Within DFT-r2SCAN, a Ga atom (bonded to 4 O at 1.84 to 1.90 Å) (the higher in coupling of 2 such) in non-crystalline InGaZnO4 (quenched structure 3, no defects) (remark: such values missed their lab check; a learned potential made the glass) is found to have a ⁷¹Ga quadrupolar coupling constant C_Q of 14.7 MHz and an asymmetry parameter η of the electric field gradient tensor of 0.18.
Within LAK on r2SCAN geometries, a Ga atom (bonded to 5 O at 1.81 to 2.16 Å) in amorphous 2:1:1 indium-gallium-zinc oxide (quenched structure 7, no defects) (remark: such values missed their lab check; a learned potential made the glass) is found to have a ⁷¹Ga quadrupolar coupling constant C_Q of 19.2 MHz.
A Ga atom (bonded to 4 O at 1.82 to 1.95 Å) in amorphous 1:2:1 indium-gallium-zinc oxide (quenched structure 3, no defects) was studied in r2SCAN with semicore states (remark: such values missed their lab check; a learned potential made the glass), where its ⁷¹Ga quadrupolar coupling constant C_Q equals 23.4 MHz.
A Ga atom (bonded to 4 O at 1.86 to 1.94 Å) in amorphous 1:1:2 indium-gallium-zinc oxide (quenched structure 3, no defects) was studied in HSE06 on r2SCAN geometries (remark: such values missed their lab check; a learned potential made the glass), where its ⁷¹Ga quadrupolar coupling constant C_Q equals -16.2 MHz.
A Ga atom (bonded to 4 O; 3.99 Å from the defect) at an O vacancy (charge 0; the missing O was bonded to 2 Ga and 1 Zn; nearest metals Zn at 1.6 Å, Ga at 1.6 Å, Ga at 2.7 Å, Zn at 3.7 Å and Ga at 3.7 Å) in amorphous Ga-Zn mixed oxide with a molar Ga-to-Zn ratio of 1:1 was studied in LAK on r2SCAN geometries (remark: such values missed their lab check; a learned potential made the glass), where its ⁷¹Ga quadrupolar coupling constant C_Q equals 21.2 MHz.
Within LAK on r2SCAN geometries, a Ga atom (bonded to 4 O at 1.78 to 1.93 Å) in amorphous In-Ga oxide (In:Ga = 1:1) (defect-free, quenched sample 3) (remark: such values missed their lab check; a learned potential made the glass; the sign means little, as η is near 1) is found to have a ⁷¹Ga quadrupolar coupling constant C_Q of -21.8 MHz.
A Ga atom (bonded to 5 O; 3.80 Å from the defect) at interstitial H (charge -1; as H on metal; nearest metals In at 2.1 Å, In at 2.2 Å, In at 2.2 Å, In at 2.9 Å and Zn at 2.9 Å) in amorphous 5:1:6 indium-gallium-zinc oxide was studied in LAK on r2SCAN geometries (remark: such values missed their lab check; a learned potential made the glass; usually not the lowest form at this charge; the sign means little, as η is near 1), where its ⁷¹Ga quadrupolar coupling constant C_Q equals 13.3 MHz.
Within DFT-r2SCAN, a Ga atom (bonded to 5 O; 2.67 Å from the defect) at interstitial H (charge +1; as a hydroxyl; nearest metals In at 2.5 Å, Zn at 2.5 Å, Zn at 2.5 Å, Ga at 2.7 Å and Ga at 3.0 Å) in amorphous In-Ga-Zn oxide (In:Ga:Zn = 3:1:2) (remark: such values missed their lab check; a learned potential made the glass) is found to have a ⁷¹Ga quadrupolar coupling constant C_Q of 23.8 MHz and an asymmetry parameter η of the electric field gradient tensor of 0.86.
A Ga atom (bonded to 5 O; to 6 O without the defect; 2.33 Å from the defect) at an O vacancy holding one H (charge +1; as H on metal; the missing O was bonded to 1 In and 2 Ga; nearest metals Ga at 1.8 Å, In at 2.2 Å, Ga at 2.3 Å, Ga at 3.4 Å and Ga at 3.7 Å) in amorphous In-Ga mixed oxide with a molar In-to-Ga ratio of 1:5 was studied in HSE06 on r2SCAN geometries (remark: such values missed their lab check; a learned potential made the glass), where its ⁷¹Ga quadrupolar coupling constant C_Q equals 24.1 MHz.
A Ga atom (bonded to 4 O at 1.82 to 1.97 Å) in amorphous 2:2:1 indium-gallium-zinc oxide (quenched structure 4, no defects) was studied in r2SCAN with semicore states (remark: such values missed their lab check; a learned potential made the glass), where its ⁷¹Ga quadrupolar coupling constant C_Q equals 33.6 MHz.
Within DFT-r2SCAN, a Ga atom (bonded to 4 O; 3.43 Å from the defect) at an O vacancy (charge +2; the missing O was bonded to 3 Ga; nearest metals Ga at 2.2 Å, Ga at 2.4 Å, Ga at 2.7 Å, Ga at 3.4 Å and Ga at 3.5 Å) in non-crystalline Ga2O3 (remark: such values missed their lab check; a learned potential made the glass) is found to have a ⁷¹Ga quadrupolar coupling constant C_Q of 21.8 MHz and an asymmetry parameter η of the electric field gradient tensor of 0.62.
Within HSE06 on r2SCAN geometries, a Ga atom (bonded to 5 O; to 6 O without the defect; 3.62 Å from the defect) at interstitial H (charge -1; as a hydroxyl; nearest metals Ga at 2.4 Å, In at 2.5 Å, In at 2.8 Å, Ga at 2.9 Å and Ga at 3.0 Å) in amorphous In-Ga oxide (In:Ga = 1:2) (remark: such values missed their lab check; a learned potential made the glass; it may ionize in a larger cell; metals trap two of the electrons, and in HSE06 such forms are almost never as stable as charge +1) is found to have a ⁷¹Ga quadrupolar coupling constant C_Q of -31.0 MHz.
Within r2SCAN with semicore states, a Ga atom (bonded to 5 O at 1.89 to 2.06 Å) in amorphous In-Ga-Zn oxide (In:Ga:Zn = 1:3:2) (defect-free, quenched sample 1) (remark: such values missed their lab check; a learned potential made the glass) is found to have a ⁷¹Ga quadrupolar coupling constant C_Q of 16.8 MHz.
A Ga atom (bonded to 4 O; 3.41 Å from the defect) at an O vacancy holding two H (charge +2; as one H on metal and a hydroxyl; the missing O was bonded to 1 In and 3 Zn; nearest metals In at 2.0 Å, Zn at 2.1 Å, Zn at 2.3 Å, Zn at 2.8 Å and Zn at 3.1 Å) in amorphous In-Ga-Zn oxide (In:Ga:Zn = 3:1:1) was studied in DFT-r2SCAN (remark: such values missed their lab check; a learned potential made the glass), where its ⁷¹Ga quadrupolar coupling constant C_Q equals -21.0 MHz and its asymmetry parameter η of the electric field gradient tensor equals 0.69.
A Ga atom (bonded to 4 O at 1.81 to 1.97 Å) in amorphous 4:2:3 indium-gallium-zinc oxide (quenched structure 5, no defects) was studied in HSE06 on r2SCAN geometries (remark: such values missed their lab check; a learned potential made the glass), where its ⁷¹Ga quadrupolar coupling constant C_Q equals 17.8 MHz.
Within DFT-r2SCAN, a Ga atom (bonded to 5 O at 1.87 to 1.99 Å) in amorphous Ga-Zn mixed oxide with a molar Ga-to-Zn ratio of 5:1 (quenched structure 2, no defects) (remark: such values missed their lab check; a learned potential made the glass) is found to have a ⁷¹Ga quadrupolar coupling constant C_Q of -13.8 MHz and an asymmetry parameter η of the electric field gradient tensor of 0.73.
A Ga atom (neighbours O at 1.85, 1.86, 1.86 and 1.86 Å; nearest metal Zn at 2.99 Å; 2.24 Å from the defect) at an O vacancy (charge +2; the missing O was bonded to 1 In, 2 Ga and 1 Zn; nearest metals Ga at 1.9 Å, Ga at 2.2 Å, Zn at 2.3 Å, In at 2.7 Å and Ga at 3.0 Å) in amorphous 2:3:1 indium-gallium-zinc oxide was studied in DFT-r2SCAN (remark: such values missed their lab check; a learned potential made the glass), where its ⁷¹Ga quadrupolar coupling constant C_Q equals 16.6 MHz and its asymmetry parameter η of the electric field gradient tensor equals 0.72.
Within DFT-r2SCAN, a Ga atom (bonded to 4 O; 3.48 Å from the defect) at interstitial H (charge -1; as a hydroxyl; nearest metals In at 2.4 Å, Zn at 2.5 Å, In at 2.6 Å, Zn at 2.6 Å and Ga at 3.5 Å) in amorphous In-Ga-Zn oxide (In:Ga:Zn = 1:1:4) (remark: such values missed their lab check; a learned potential made the glass; it may ionize in a larger cell; metals trap two of the electrons, and in HSE06 such forms are almost never as stable as charge +1; the sign means little, as η is near 1) is found to have a ⁷¹Ga quadrupolar coupling constant C_Q of 16.7 MHz and an asymmetry parameter η of the electric field gradient tensor of 1.
A Ga atom (bonded to 4 O at 1.81 to 1.88 Å) in amorphous In-Ga mixed oxide with a molar In-to-Ga ratio of 3:1 (quenched structure 3, no defects) was studied in DFT-r2SCAN (remark: such values missed their lab check; a learned potential made the glass), where its ⁷¹Ga quadrupolar coupling constant C_Q equals 20.0 MHz and its asymmetry parameter η of the electric field gradient tensor equals 0.15.
A Ga atom (bonded to 5 O; 2.79 Å from the defect) at interstitial H (charge -1; as a hydroxyl; nearest metals Zn at 2.5 Å, Zn at 2.6 Å, Zn at 2.7 Å, Ga at 2.8 Å and Ga at 2.8 Å) in amorphous 1:3:6 indium-gallium-zinc oxide was studied in HSE06 on r2SCAN geometries (remark: such values missed their lab check; a learned potential made the glass; metals trap two of the electrons, and in HSE06 such forms are almost never as stable as charge +1), where its ⁷¹Ga quadrupolar coupling constant C_Q equals -13.9 MHz.